Calculated properties

We ran r2SCAN+rVV10 on CsCuSe (Cmce) and found that its net magnetic moment μ is 0.00 Bohr magnetons per atom.
We ran r2SCAN+rVV10 on Ta2SeI6 (P-1) and found that its density ρ is 6.17 g/cm^3, its decomposition energy ΔE_d (compound minus competing phases) is 29 meV per atom and its E_coh is 3.70 eV per atom.
We ran r²SCAN on Mn2Ra2O5 (I4/mmm) and found that its net magnetic moment μ is 0.00 Bohr magnetons per atom.
We ran r²SCAN on Ga2Ru (Fddd) and found that its density ρ is 9.51 g/cm^3, its decomposition energy ΔE_d (compound minus competing phases) is -64 meV per atom and its E_coh is 4.42 eV per atom.
When Ti2HgN2Cl4 (Pc) is calculated with r2SCAN+rVV10, the bulk modulus K is 34 GPa.
We ran r2SCAN+U on Mo2KO5 (Cmmm) and found that its net magnetic moment μ is 0.00 Bohr magnetons per atom.
We ran r2SCAN+U on AgCoF3 (P-1) (remark: the magnetic order is undecided) and found that its site magnetic moment (max.) is 2.64 μB, its net magnetization is 0.00 T and its lowest energy among non-FM spin configurations, referenced to FM is 0.0 meV per magnetic atom.
When vanadium oxyhydroxide (Pmn2_1) (kelvin: 600) is calculated with PBEsol+DMFT on the frontier bands at 600 K, paramagnetic, the paramagnetic gap from DMFT on the frontier bands is 1.8 eV, the paramagnetic-state persistent on-site moment (one Cartesian component) from dynamical mean-field theory on the frontier bands is 2 μB and the single-axis instantaneous local moment (frontier-band DMFT) is 1.99 μB.